First-principles data

## amorphous mixed oxide of indium, gallium and zinc in the atomic proportions 1:1:4, Zn atom (bonded to 4 O; 3.20 Å from the defect) at interstitial H (charge +1; as a hydroxyl; nearest metals Zn at 2.3 Å, Ga at 2.6 Å, Ga at 2.7 Å, In at 2.9 Å and Zn at 2.9 Å)
r2SCAN results
remark: such values missed their lab check; a learned potential made the glass
⁶⁷Zn quadrupole coupling C_Q (eQV_zz/h): -13.6 MHz
quadrupolar asymmetry: 0.82

## breaking of the Si-N bond of Si(SiH3)2(NH2)-NHSiH3 by OH⁻ in water (silicon-rich nitride cluster model), 3 extra explicit H2O, [etchant] = 1 M, associative pathway
LC-ωPBE-D3(BJ)/SMD//B3LYP-D4 results
remark: this method missed its lab check; in ωB97M-V/SMD it lies below a neighboring minimum, so is no barrier from that side
relative Gibbs energy of TS4 (hydrogen transfer, 25 °C, separated reactants taken as zero): 44.5 kJ/mol